Computed values

the aqueous cleavage of the Zr-O bond of Zr(OH)3-OZr(OH)3 (a cluster model of ZrO2) by two HF, 3 further explicit waters, etchant at 1 mol/L, its parts already together, an alternative to the lowest path found, a path on which the metal first binds the new group; LC-ωPBE-D3(BJ)/SMD//B3LYP-D4 (remark: this method missed its lab check; the metal has fewer neighbors than in many solids, so may react far more easily than its film; the metal may hold too few waters; ωB97M-V's barriers on metals are below measured ones; forms with a further bridge, which can be much lower, were left out); ΔG‡ at 25 °C (maximum rise in G from the reactants or any prior minimum): 51.8 kJ/mol
SiCl2CH3(ads) → CH3(ads) + SiCl2(ads) on C54-TiSi2(131), Si/Ti-terminated, Miller indices referred to axes a < b < c; rev-vdW-DF2 (remark: this method missed its lab check); transition-state energy relative to the adsorbed reactant: 1.72 eV
Cd-substituted wurtzite ZnO (25% cation-site substitution), (0001) thin film, in-plane biaxial strain -2%, one Zn36Cd12O48 quasirandom supercell, homogeneous ferroelectric switching along the path through the planar h-BN-like configuration; HSE06 on r2SCAN+rVV10 geometries; calculated Eg (at the transition state): 1.72 eV
amorphous InGaZnO4 with an amorphous SiO2 overlayer, interstitial O (charge 0; 6.2 Å into the amorphous InGaZnO4 from the interface; nearest its centre are O at 0.0 Å, Zn at 1.9 Å and Zn at 2.0 Å) in a stack; PBEsol on HSE06 geometries (remark: atoms' shifts narrowly missed their lab check; one small model of the interface; includes a wider rearrangement of the stack; atoms move off their sites); initial-state O 1s binding energy shift due to the defect, for a single atom 3.0 Å from the defect centre: -0.08 eV; defect-induced O 1s XPS binding energy shift in the initial-state approximation for an atom located 3.1 Å from the center of the defect, ranked 3rd of the 3 types there in descending order of value: -0.47 eV; initial-state O 1s binding-energy shift caused by the defect, mean over 2 atoms 3.1 Å from the defect's centre, the 2nd highest in value of 3 sorts there: -0.06 eV; defect-induced ΔEB(O 1s) (initial state, one atom 3.1 Å from the defect center, highest of 3 distinct values there): 1.70 eV; defect-induced initial-state O 1s binding-energy shift averaged over 2 atoms 3.2 Å from the defect center (lower-valued of 2 site types at that distance): -0.07 eV; initial-state O 1s core-electron binding energy shift (ΔCEBE) induced by the defect on one atom lying 3.2 Å from its centre, the higher in value of 2 classes at that radius: 0.03 eV
α-Ga2O3 (R-3c) with Ce on 3.12% of the Ga sites (1.3×10²¹ cm⁻³), periodic array of neutral dopants, at the undoped r2SCAN lattice, no spin-orbit coupling; LAK on r2SCAN geometries (remark: not checked against measurements; dopant states pin the Fermi level, so the carrier count is an estimate); doped-to-undoped conduction band velocity ratio at the filling level for one electron per dopant, corrected for supercell band folding: 0.97; retained spectral weight (unfolded conduction band, at the level for 1 electron/dopant): 90 %; Ce character of the CB (at EF for 1 e⁻ per dopant): 3.3 %; projected weight of the undoped conduction band on the atom to be replaced, at the level one electron per dopant would reach: 1.7 %
m-hafnium dioxide, Zr substitutional on Hf complexed with a native O interstitial, charge -1, spin 1/2, about C1 symmetry, nucleus: Hf with 7 O at 2.05 to 2.24 Å, 3.18 Å from the atom with the most spin; DFT-HSE06 (remark: this charge is never the stable one; the isotropic part lacks core polarization); A_iso(¹⁷⁷Hf): -10.8 MHz; axial part (A∥ − A_iso)/2 of the ¹⁷⁷Hf hyperfine tensor: -0.39 MHz
the reaction Cu(dmap)2* → Cu(CH3N(CH3)CH2CH(CH2)O)(dmap)* + H* on Al-terminated θ-CuAl2(001) precovered with 16.4 H per nm², 1.83 nm² cell, dmap: 1-dimethylamino-2-propoxide; RPBE//rev-vdW-DF2 (remark: the barrier may be far too high, as the path may not begin at the reactant's lowest pose; the surface itself rearranges; the layer rearranges into a higher form than its reference, and a lower one may exist; may include a further rebuilding of the surface); apparent activation barrier, referenced to the gas-phase reactant: 2.65 eV; change in transition-state energy from the clean surface, with both energies relative to the gas: 3.51 eV
Mo(110) with no preadsorbed species, band of the antisymmetric deformation of CH3 bonded to Mo and Si (mixed with the umbrella of CH3 bonded to Mo and Si; the lower in wavenumber of 2 such; one mode per cell) at the reacting site after the step SiMe3(NMe2) → SiMe3* + NMe2*, 1.1 nm² supercell; r2SCAN+rVV10 (remark: such values missed their lab check in r2SCAN+rVV10; the product may have lower forms); vibrational frequency in the harmonic approximation: 1313 cm^-1; ν̃_harm with H replaced by ²H: 950 cm^-1
amorphous In-Zn mixed oxide with a molar In-to-Zn ratio of 1:2, O atom (neighbours Zn at 1.92 Å (which has 4 O), Zn at 1.94 Å (3 O), Zn at 2.05 Å (4 O), In at 2.14 Å (6 O); 2.52 Å from the defect) at an O vacancy (charge 0; the missing O was bonded to 2 In and 2 Zn; nearest metals Zn at 1.7 Å, In at 1.8 Å, In at 2.1 Å, Zn at 2.9 Å and Zn at 3.5 Å); r2SCAN with a full core hole (remark: such values missed their lab check; a learned potential made the glass; it may ionize in a larger cell); O K-edge absorption onset shift relative to the same atom without the defect: -0.25 eV; centre-of-gravity shift of the O K-edge absorption spectrum with respect to the same atom in the defect-free cell: -0.23 eV
hexagonal lanthanum(III) oxide, Ge substitutional on La complexed with an interstitial H atom, charge +1, spin 1/2, about Cs symmetry, nucleus: La with 7 O at 2.33 to 2.75 Å and 1 H at 2.88 Å, 4.03 Å from the atom with the most spin, mean of 2 alike; r2SCAN on HSE06 geometries (remark: this charge is never the stable one); spin density integrated over the atom's Voronoi cell: 0.006 electrons
atomic S adsorbate on the Si-terminated Mo3Si (110) facet, S at its most stable site, 1.5 atoms/nm²; rev-vdW-DF2; maximum displacement of the host atoms: 0.20 Å; host-lattice strain energy: 0.19 eV
interstitial H near the interface of amorphous Al2O3 on ZnO(11-20), 2.7 Å into the amorphous Al2O3 from interface 1, bonded to 1 O at charge +1, bonded to 2 Al at charge -1; HISS (remark: one site in one model; not converged with the cell's size; the same calculation in HSE06 missed its lab check); disproportionation energy U_eff for 2 D^q → D^(q+1) + D^(q−1), q = 0: -5.25 eV
amorphous In-Ga-Zn oxide (In:Ga:Zn = 1:1:2), O vacancy holding one H (charge 0; as H on metal; the missing O was bonded to 2 Ga and 1 Zn; nearest metals Ga at 1.5 Å, Zn at 2.0 Å, In at 3.0 Å, Zn at 3.2 Å and Zn at 3.3 Å); DFT-HSE06 (remark: not checked against measurements; a learned potential made the glass); energy with respect to the mean of the two adjacent charge states (positive means this state is never stable): 0.96 eV
cubic cadmium(II) telluride [No. 216], In_Cd substitutional defect at a 30° Shockley partial with Te core, dislocation with b = 1/6⟨112⟩ and u = ⟨110⟩ on the (111) slip plane, lowest-energy core found, one defect per 18.5 Å of dislocation; DFT-r2SCAN; dNN(In) at the dislocation core, q = +1: 2.77 Å; Löwdin Q(In), core site, charge state +1: 0.18 e; distance of the lowest-energy site from the dislocation core centre, charge state +1: 0.9 Å; excess Voronoi volume of its most stable site in the clean dislocation core, for charge state +1: -3.2 %
amorphous multicomponent oxide with In, Ga and Zn cations in a mole ratio of 4:1:1, O atom (bonded to 4 In; 3.19 Å from the defect) at interstitial H (charge -1; as H on metal; nearest metals In at 1.8 Å, In at 3.1 Å, In at 3.4 Å, In at 3.5 Å and In at 3.5 Å); DFT-r2SCAN (remark: such values missed their lab check; a learned potential made the glass; usually not the lowest form at this charge; the sign means little, as η is near 1); nuclear quadrupole coupling constant C_Q of ¹⁷O: -2.68 MHz; quadrupolar asymmetry: 0.98
reaction Ru(Me-amd)2(CO)2* + O* → Ru(Me-amd)2(CO)* + CO2* on Ru(0001) precovered with 5.0 O per nm², 1.59 nm² cell, Me-amd: N,N'-dimethylacetamidinate; harmonic transition-state theory on RPBE//rev-vdW-DF2 (remark: the barrier may be far too high, as the path may not begin at the reactant's lowest pose; a lower path, on which other bonds change too, may exist; the barrier may be too low, as DFT didn't follow the whole path; DFT didn't follow the whole path; may be too fast, as any rise to the separated fragments isn't counted); log10 of the forward rate coefficient in s⁻¹ per surface site at 200 °C, for unit coverages of the reactants: -6.7; log10 of the forward rate coefficient in s⁻¹ per surface site at 300 °C, for unit coverages of the reactants: -2.9; log10 of the forward rate coefficient in s⁻¹ per surface site at 400 °C, for unit coverages of the reactants: -0.3
yttrium-doped tetragonal HfO2 (space group P42/nmc) with Y on 12.5% of its cation sites and compensating vacancies on 3.12% of its O sites, in-plane lattice fixed to the polar phase's (001) plane at -2% biaxial strain, most stable orientation of this phase, one Hf28Y4O62 special quasirandom structure; DFT-r2SCAN (remark: not checked against measurements; the tetragonal cell is distorted, and is tetragonal only on average); mean high-frequency relative permittivity: 4.61
cubic Al2La [No. 227], interstitial C atom complexed with a vacant La site; DFT-r2SCAN (remark: not checked against measurements; a host atom left its site as it relaxed); ΔEf relative to the most stable C site (Al-rich limit set by E_f = 0 for a native defect): 0.00 eV; ΔEf relative to the most stable C site (La-rich limit set by E_f = 0 for a native defect): 2.39 eV; formation energy relative to the most stable C site, at the midpoint of the chemical potential range: 1.06 eV
an extra Ag atom in hydrogenated amorphous carbon (a-C:H) with 36% H, charge 0, mean over cells' lowest sites; DFT-r2SCAN (remark: not checked against measurements; the glass is a bond-switching model; charge or spin leaves the guest in some cells); heat of solution relative to bulk Ag: 2.10 eV; solution energy relative to an isolated Ag atom: -0.78 eV
clean (110)-oriented InP surface, intact adsorbed H2S, surface coverage 0.68 nm⁻²; r2SCAN on r2SCAN+rVV10 geometries; change in vacuum level on adsorption (after minus before): -0.13 eV
amorphous multicomponent oxide with In, Ga and Zn cations in a mole ratio of 1:4:1, O atom (bonded to 2 Ga and 1 Zn; 3.69 Å from the defect) at an O vacancy holding one H (charge -1; as H on metal; the missing O was bonded to 3 Ga; nearest metals Ga at 1.7 Å, Ga at 1.7 Å, Ga at 1.7 Å, Ga at 3.5 Å and Ga at 3.7 Å); DFT-r2SCAN (remark: not checked against measurements; a learned potential made the glass; metals trap two of the electrons, and in HSE06 such forms are almost never as stable as charge +1; without the cell's charged background, about 0.2 eV higher per unit of positive charge; with the core hole its sign may differ); O 1s BE shift (initial state only) vs. mean O BE of the defect-free film: -0.11 eV; O 1s binding energy shift in the initial-state approximation, relative to the same atom without the defect: -0.08 eV
reaction Mo((CH3)3CN)2(N(CH3)2)2* → Mo(CH3C(CH2)(CH3)N)((CH3)3CN)(N(CH3)2)2* + H* on Si-terminated tetragonal MoSi2(112) precovered with 4.8 H per nm², 1.65 nm² surface supercell; rev-vdW-DF2 (remark: this method missed its lab check on clean surfaces' barriers); transition-state energy relative to the adsorbed reactant: 1.82 eV; apparent activation barrier, referenced to the gas-phase reactant: -1.03 eV
tetragonal germanium oxide, Os substitutional on Ge, total magnetic moment 2 μB for q = 0 and 1 μB for q = -1; DD-r2SCAN; (0/-1) charge transition level above the VBM: 4.32 eV; (0/-1) charge transition level below the CBM: 0.68 eV
the aqueous cleavage of the Si-Si bond of SiF-Si at a corner of a ten-atom cage cut from silicon and capped with H, as on a (111) face (a cluster model of silicon) by acid hydrolysis with H3O⁺, 3 further explicit waters, etchant at 1 mol/L, associative path; ωB97M-V/SMD//B3LYP-D4 (remark: this method missed its lab check; probably too high, as the hydronium must stay beside the bond); relative Gibbs energy of TS1 (Si-O bond forming and H transfer, 25 °C, separated reactants taken as zero): 119.7 kJ/mol; relative Gibbs energy of intermediate 1 (adduct, 25 °C, separated reactants = 0): 115.1 kJ/mol; Gibbs energy of the 2nd intermediate with respect to the infinitely separated reactants at 25 °C (bond ruptured, new group attached to the centre): 164.9 kJ/mol; Gibbs free energy of the product complex relative to the separated reactants at 25 °C: -31.5 kJ/mol
alpha-quartz silicon dioxide [No. 154], Sn substitutional on Si complexed with an interstitial Na atom, charge 0, spin 1/2, about C1 symmetry, nucleus: Na with 6 O at 2.19 to 2.42 Å, part of the defect, 2.89 Å from the atom with the most spin; r2SCAN on HSE06 geometries; e²qQ/h for ²³Na: -3.63 MHz; spin density integrated over the atom's Voronoi cell: 0.001 electrons
MgO [Fm-3m], B on Mg's site next to Ti on Mg's site, charge 0, spin 3/2, about C1 symmetry, nucleus: Mg with 6 O at 2.02 to 2.12 Å and 1 B at 2.53 Å, 4.26 Å from the atom with the most spin; PBEsol on HSE06 geometries (remark: a state with opposed spins is lower; the ground state is unsure; the isotropic part lacks core polarization); A_iso(²⁵Mg): -2.23 MHz; anisotropic ²⁵Mg hyperfine coupling constant b (A∥ = a + 2b): -0.07 MHz
gaseous AsH2Me, name: methylarsine; binary-encounter-Bethe (BEB) theory on G0W0 levels//ωB97X-D3(BJ) (remark: not checked against measurements); electron energy at the ionization cross section maximum: 62 eV
amorphous Ga-Zn oxide (Ga:Zn = 1:2), O atom (bonded to 1 Ga and 3 Zn; to 1 Ga and 2 Zn without the defect; 2.71 Å from the defect) at an O vacancy (charge 0; the missing O was bonded to 4 Zn; nearest metals Zn at 1.5 Å, Zn at 1.6 Å, Zn at 1.9 Å, Zn at 2.2 Å and Zn at 3.1 Å); DFT-r2SCAN (remark: not checked against measurements; a learned potential made the glass; with the core hole its sign may differ); O 1s BE shift (initial state only) vs. mean O BE of the defect-free film: -0.13 eV; O 1s binding energy shift in the initial-state approximation, relative to the same atom without the defect: 0.17 eV
hexagonal hafnium metal [No. 194], Ir_i migration; optB86b-vdW on r2SCAN geometries (remark: not checked against measurements; a lower path may be missing); formation energy of the highest transition state for Ir migration, referenced to bulk Ir: 1.32 eV
amorphous multicomponent oxide with In, Ga and Zn cations in a mole ratio of 3:2:1, H atom (neighbours In at 1.76 Å (which has 4 O), In at 2.23 Å (5 O); nearest O at 2.57 and 2.59 Å) at interstitial H (charge -1; as H on metal; nearest metals In at 1.8 Å, In at 2.2 Å, Ga at 3.0 Å, Zn at 3.6 Å and In at 3.7 Å); DFT-r2SCAN (remark: such values missed their lab check, which had only other elements; a learned potential made the glass; usually not the lowest form at this charge; includes a lasting rearrangement of the glass); quadrupolar coupling C_Q(²H): 0.068 MHz; quadrupolar asymmetry: 0.09
a-Si:H with C_H = 10 at.% (simulation cell: H12Si108), reaction Si-Si + CH3OH → Si-OCH3 + H-Si of one molecule with one Si-Si bond, at one 2.45 Å bond picked for a low transition state, with the attacked Si bonded to 1 H and 3 Si, and the leaving Si to 4 Si at angles of 109°, 119° and 122° to the bond, in the product; r2SCAN+rVV10 (remark: a learned potential made the glass); attacked silicon to leaving silicon distance: 3.94 Å; separation between the Si under attack and the incoming molecule's O: 1.66 Å; distance between the O of the molecule and the transferred H: 4.19 Å; distance d(Si–H) between the leaving and transferred atoms: 1.50 Å
wurtzite GaN [P63mc], Fe on Ga's site next to interstitial N, charge +1, spin 5/2, about C1 symmetry, nucleus: Ga with 4 N at 1.89 to 2.09 Å, 3.48 Å from the atom with the most spin; r2SCAN on HSE06 geometries (remark: a state with opposed spins is lower; not HSE06's ground state); ⁶⁹Ga nuclear quadrupole coupling eQV_zz/h: 64.3 MHz; spin density integrated over the atom's Voronoi cell: 0.026 electrons